DFT results

[r2SCAN+rVV10] amorphous SiOₓ with x = 1.75 (modelled as Si40O70), reaction Si-Si + HBr → Si-Br + H-Si of one molecule with one Si-Si bond, at one 2.32 Å bond picked as typical, with the attacked Si bonded to 3 O and 1 Si, and the leaving Si to 2 O and 2 Si at angles of 106°, 106° and 117° to the bond, at the transition state (remark: the glass is a bond-switching model; other bonds change too): imaginary-mode wavenumber with the rest of the host held rigid = 573 cm^-1, interatomic distance between the attacked and leaving silicon atoms = 2.59 angstrom, d(Si–Br) between the attacked atom and the Br from the molecule = 2.76 angstrom, separation between the incoming molecule's Br and the transferred H = 1.86 angstrom, r(leaving Si···transferred H) = 1.75 angstrom
[r2SCAN+rVV10] non-crystalline GeSe, reaction Ge-Se + NH3 → Ge-NH2 + H-Se of one molecule with one Ge-Se bond, at the transition state, at one 2.51 Å Ge–Se bond picked for a low product, with the attacked Ge bonded to 3 Se, and the leaving Se to 2 Ge at 101° to the bond (remark: a learned potential made the glass; the attacked bond doesn't fully break): imaginary-mode wavenumber with the rest of the host held rigid = 384 cm^-1, internuclear distance r between the attacked germanium and the leaving selenium = 3.06 angstrom, d(Ge–N) between the attacked atom and the N from the molecule = 1.95 angstrom, separation between the incoming molecule's N and the transferred H = 1.71 angstrom, r(leaving Se···transferred H) = 1.54 angstrom
[r2SCAN+rVV10] borophosphosilicate glass with three B and two P to 14 Si (modelled as Si28B6P4O75), reaction P=O + H2 → P(H)-OH of one molecule with one P=O bond, at one 1.45 Å bond picked for a low product, with the attacked P bonded to 4 O, and the double bond's O to 1 P, at the transition state (remark: the glass is a bond-switching model; other bonds change too): imaginary-mode wavenumber with the rest of the host held rigid = 1506 cm^-1, P–O separation, attacked P to the O of the double bond = 1.53 angstrom, P–H distance (attacked atom to the molecule's attacking atom) = 1.69 angstrom, distance between the molecule's attacking and transferred hydrogen atoms = 1.02 angstrom, r(O···H), double-bond O to transferred H = 1.30 angstrom
[r2SCAN+rVV10] non-crystalline Hf2Si2O5N2, reaction Hf-O + H2 → Hf-H + H-O of one molecule with one Hf-O bond, at one 2.11 Å bond picked as typical, with the attacked Hf bonded to 4 O and 2 N, and the leaving O to 1 Si and 2 Hf at angles of 97° and 100° to the bond, at the transition state (remark: a learned potential made the glass; other bonds change too): imaginary-mode wavenumber with the rest of the host held rigid = 97 cm^-1, internuclear distance r between the attacked hafnium and the leaving oxygen = 2.93 angstrom, Hf–H distance (attacked atom to the molecule's attacking atom) = 2.04 angstrom, distance between the molecule's attacking and transferred hydrogen atoms = 1.21 angstrom, r(leaving O···transferred H) = 1.07 angstrom
[r2SCAN+rVV10] non-crystalline HfSiO4, reaction Hf-O + H2S → Hf-SH + H-O of one molecule with one Hf-O bond, at one 2 Å bond picked for a low transition state, with the attacked Hf bonded to 6 O, and the leaving O to 1 Si and 1 Hf at an angle of 164° to the bond, at the transition state (remark: a learned potential made the glass; other bonds change too; the attacked bond doesn't fully break; a higher saddle may lie on the way): imaginary-mode wavenumber with the rest of the host held rigid = 423 cm^-1, internuclear distance r between the attacked hafnium and the leaving oxygen = 2.15 angstrom, d(Hf–S) between the attacked atom and the S from the molecule = 3.16 angstrom, separation between the incoming molecule's S and the transferred H = 1.50 angstrom, r(leaving O···transferred H) = 1.35 angstrom
[r2SCAN+rVV10] amorphous Si2N2O, reaction Si-N + CH3OH → Si-OCH3 + H-N of one molecule with one Si-N bond, at one 1.72 Å bond picked for a low transition state, with the attacked Si bonded to 1 O and 3 N, and the leaving N to 3 Si at angles of 87° and 122° to the bond, at the transition state (remark: a learned potential made the glass; the attacked bond doesn't fully break): imaginary-mode wavenumber with the rest of the host held rigid = 1025 cm^-1, internuclear distance r between the attacked silicon and the leaving nitrogen = 1.83 angstrom, d(Si–O) between the attacked atom and the O from the molecule = 1.89 angstrom, separation between the incoming molecule's O and the transferred H = 1.24 angstrom, r(leaving N···transferred H) = 1.25 angstrom